Computed values

thermal ALD of Mo on Mo(110) from MoI4, then O2, then NH3, doses: 10 Pa for 2 s then 100 Pa for 10 s then 100 Pa for 10 s, with 5 s purges by a mean-field microkinetic model on optB88-vdW//rev-vdW-DF2 (worse than guessing on published processes) (remark: this model missed its lab check; saturation is unsure, as dense layers rebuild the surface; no growth of Mo, with solid MoO2 favoured; that may be false, as this functional puts deposition too far uphill) => net growth per cycle (GPC) of Mo at 100 °C 0.00 atoms/nm², net growth per cycle (GPC) of Mo at 200 °C 0.00 atoms/nm², net growth per cycle (GPC) of Mo at 300 °C 0.00 atoms/nm², net growth per cycle (GPC) of Mo at 400 °C 0.00 atoms/nm²